trigonal Mg2Zn4Se3Te3 (space group P3m1), neutral missing Mg atom (next to 3 Se and 1 Te), simulation box of 36 atoms / DFT (PBEsol) / average outward displacement of the defect's nearest neighbors: -0.195 Å / greatest distance moved by any host atom: 0.272 Å
MoTaS2Se2 (space group P-6m2), neutral Se-on-S antisite, 24-atom cell / PBE+D3(BJ) / average outward displacement of the defect's nearest neighbors: 0.054 Å / greatest distance moved by any host atom: 0.056 Å
trigonal ordered Sn0.125Si0.375Ge0.5 (space group P3m1), neutral Si antisite on the Ge site (site 5 of 8), simulation box of 48 atoms / DFT (PBE) / average outward displacement of the defect's nearest neighbors: -0.048 Å / greatest distance moved by any host atom: 0.050 Å
cubic Na2Te (space group Fm-3m), neutral Na antisite on the Te site, simulation box of 24 atoms / DFT (PBEsol) / average outward displacement of the defect's nearest neighbors: 0.159 Å / greatest distance moved by any host atom: 0.159 Å
monoclinic ordered Ge0.0625Si0.9375 (space group Cm), neutral missing Si atom (site 14 of 15), simulation box of 48 atoms / r2SCAN meta-GGA / average outward displacement of the defect's nearest neighbors: -0.128 Å / greatest distance moved by any host atom: 0.421 Å
CoCr2O4 spinel, neutral missing Co atom, simulation box of 28 atoms / DFT (PBEsol) / average outward displacement of the defect's nearest neighbors: 0.142 Å / greatest distance moved by any host atom: 0.144 Å
rhombohedral MnO (space group R-3m), neutral missing Mn atom, simulation box of 28 atoms / DFT (PBEsol) / average outward displacement of the defect's nearest neighbors: 0.250 Å / greatest distance moved by any host atom: 0.270 Å
r-BN, neutral missing B atom, simulation box of 32 atoms / rev-vdW-DF2 / average outward displacement of the defect's nearest neighbors: 0.069 Å / greatest distance moved by any host atom: 0.073 Å
trigonal Sc2AlN3 (space group P-3m1), neutral Al antisite on the Sc site, simulation box of 24 atoms / DFT (PBEsol) / average outward displacement of the defect's nearest neighbors: -0.059 Å / greatest distance moved by any host atom: 0.078 Å
quaternary Heusler MnCoNiSn, neutral Sn antisite on the Co site, simulation box of 32 atoms / DFT (PBE) / average outward displacement of the defect's nearest neighbors: 0.147 Å / greatest distance moved by any host atom: 0.186 Å
tetragonal ZrZn2Ga (space group P4/mmm), neutral Zn antisite on the Zr site, simulation box of 32 atoms / DFT (PBEsol) / average outward displacement of the defect's nearest neighbors: -0.044 Å / greatest distance moved by any host atom: 0.059 Å
orthorhombic FeNiF4 (space group Cmmm), neutral missing F atom (next to 1 Fe and 2 Ni), simulation box of 24 atoms / DFT (PBE) / average outward displacement of the defect's nearest neighbors: -0.050 Å / greatest distance moved by any host atom: 0.124 Å
Ge3Si3N8 (space group R-3m), neutral Ge-on-Si antisite (4-fold site), 28-atom cell / DFT (PBE) / average outward displacement of the defect's nearest neighbors: 0.071 Å / greatest distance moved by any host atom: 0.082 Å
orthorhombic ordered W0.75Mo0.25Se2 (space group Pmm2), neutral missing Se atom (site 1 of 4), simulation box of 24 atoms / PBE+D3(BJ) / average outward displacement of the defect's nearest neighbors: -0.079 Å / greatest distance moved by any host atom: 0.098 Å
monoclinic MgCdZn4O6 (space group Cm), neutral missing Zn atom (site 3 of 4), simulation box of 36 atoms / DFT (PBE) / average outward displacement of the defect's nearest neighbors: 0.255 Å / greatest distance moved by any host atom: 0.399 Å
hexagonal WSSe (space group P-6m2), neutral missing W atom (next to 6 Se), simulation box of 24 atoms / PBE+D3(BJ) / average outward displacement of the defect's nearest neighbors: -0.084 Å / greatest distance moved by any host atom: 0.086 Å